| Compound | System | Functional | Remark | A_iso(¹¹⁵In) [MHz] | ¹¹⁵In hyperfine coupling tensor principal component (smallest in magnitude) [MHz] | ¹¹⁵In HFCC (intermediate-magnitude principal component) [MHz] | ¹¹⁵In hyperfine coupling tensor principal component (largest in magnitude) [MHz] |
|---|---|---|---|---|---|---|---|
| amorphous InGaZnO4 generated with a cooling rate of 3 K/ps | In atom (neighbours O at 2.05, 2.11, 2.13, 2.17, 2.42 and 2.43 Å; nearest metal Ga at 3.10 Å; 5.82 Å from the defect) at an O vacancy holding one H (charge 0; as H on metal; the missing O was bonded to 2 In, 1 Ga and 1 Zn; nearest metals Zn at 1.9 Å, Ga at 1.9 Å, In at 2.0 Å, In at 2.4 Å and Zn at 3.2 Å) | HSE06 on r2SCAN geometries | not checked against measurements; a learned potential made the glass; it may ionize in a larger cell; this method's Ga and In couplings were 30 to 70% too small in two measured radicals; the isotropic part lacks core polarization; this form is never the stable one in HSE06 | 57.7 | 54.3 | 54.8 | 63.9 |
| a-InGaO (In:Ga = 1:1) | In atom (neighbours O at 2.05, 2.07, 2.08, 2.21 and 2.23 Å; nearest metal In at 2.94 Å; 4.87 Å from the defect) at an O vacancy holding two H (charge +1; as H2; the missing O was bonded to 1 In and 2 Ga; nearest metals Ga at 1.8 Å, In at 2.1 Å, Ga at 3.0 Å, Ga at 3.0 Å and Ga at 3.2 Å) | HSE06 on r2SCAN geometries | not checked against measurements; a learned potential made the glass; it may ionize in a larger cell; this method's Ga and In couplings were 30 to 70% too small in two measured radicals; the isotropic part lacks core polarization; this form is never the stable one in HSE06 | 151 | 148 | 148 | 156 |
| amorphous In-Zn oxide (In:Zn = 1:1) | In atom (neighbours O at 2.12, 2.12, 2.21 and 2.24 Å; nearest metal In at 3.13 Å; 2.05 Å from the defect) at an O vacancy (charge +1; the missing O was bonded to 3 In; nearest metals In at 1.9 Å, In at 2.1 Å, In at 2.7 Å, Zn at 3.0 Å and Zn at 3.3 Å) | HSE06 on r2SCAN geometries | not checked against measurements; a learned potential made the glass; this method's Ga and In couplings were 30 to 70% too small in two measured radicals; the isotropic part lacks core polarization; this form is never the stable one in HSE06 | 1367 | 1300 | 1303 | 1497 |
| a-InGaO (In:Ga = 1:5) | In atom (neighbours O at 2.08, 2.11, 2.11, 2.11 and 2.35 Å; nearest metal Ga at 3.17 Å; 2.85 Å from the defect) at an O vacancy holding two H (charge +1; as two H on metals; the missing O was bonded to 1 In and 3 Ga; nearest metals Ga at 2.1 Å, Ga at 2.3 Å, In at 2.3 Å, Ga at 2.9 Å and In at 3.6 Å) | DFT (r2SCAN) | a learned potential made the glass; the structure isn't a minimum in HSE06; this method's Ga and In couplings were 30 to 70% too small in two measured radicals; the isotropic part lacks core polarization; this form is never the stable one in HSE06 | -51.5 | -50.5 | -50.9 | -53.2 |
| amorphous In-Ga-Zn oxide (In:Ga:Zn = 1:1:2) | In atom (neighbours O at 2.03, 2.14, 2.18, 2.23, 2.26 and 2.55 Å; nearest metal Ga at 2.86 Å; 4.3 Å from the defect) at an O vacancy (charge +1; the missing O was bonded to 2 Ga and 1 Zn; nearest metals Ga at 1.5 Å, Ga at 1.8 Å, Zn at 2.0 Å, In at 3.2 Å and Zn at 3.2 Å) | DFT (r2SCAN) | not checked against measurements; a learned potential made the glass; the structure isn't a minimum in HSE06; this method's Ga and In couplings were 30 to 70% too small in two measured radicals; the isotropic part lacks core polarization; this form is never the stable one in HSE06 | 53.6 | 52.5 | 52.9 | 55.6 |
| amorphous indium gallium zinc oxide with an atomic ratio of In:Ga:Zn = 1:4:1 | In atom (neighbours O at 2.09, 2.12, 2.19, 2.21 and 2.21 Å; nearest metal Ga at 3.03 Å; 4.35 Å from the defect) at an O vacancy (charge +1; the missing O was bonded to 2 Ga and 1 Zn; nearest metals Ga at 1.8 Å, Ga at 1.9 Å, Zn at 2.2 Å, Zn at 3.6 Å and Zn at 3.7 Å) | HSE06 on r2SCAN geometries | not checked against measurements; a learned potential made the glass; this method's Ga and In couplings were 30 to 70% too small in two measured radicals; the isotropic part lacks core polarization; this form is never the stable one in HSE06 | 97.0 | 96.0 | 96.0 | 99.0 |
| amorphous indium gallium zinc oxide with an atomic ratio of In:Ga:Zn = 1:1:4 | In atom (neighbours O at 2.07, 2.10, 2.10, 2.24 and 2.33 Å; nearest metal Zn at 3.06 Å; 4.61 Å from the defect) at an O vacancy (charge +1; the missing O was bonded to 2 Ga and 1 Zn; nearest metals Ga at 1.6 Å, Zn at 1.8 Å, Ga at 2.0 Å, Ga at 3.3 Å and Ga at 3.4 Å) | DFT (r2SCAN) | not checked against measurements; a learned potential made the glass; it may ionize in a larger cell; this method's Ga and In couplings were 30 to 70% too small in two measured radicals; the isotropic part lacks core polarization; this form is never the stable one in HSE06 | 354 | 349 | 349 | 363 |
| amorphous In-Ga-Zn oxide (In:Ga:Zn = 4:1:1) | In atom (neighbours O at 2.05, 2.14, 2.16 and 2.25 Å; nearest metal In at 3.38 Å; 1.98 Å from the defect) at an O vacancy (charge +1; the missing O was bonded to 2 In and 1 Ga; nearest metals In at 1.9 Å, In at 2.0 Å, Ga at 2.8 Å, In at 3.2 Å and In at 4.0 Å) | LAK on r2SCAN geometries | not checked against measurements; a learned potential made the glass; it may ionize in a larger cell; the isotropic part lacks core polarization; this form is never the stable one in HSE06 | 1488 | 1431 | 1433 | 1601 |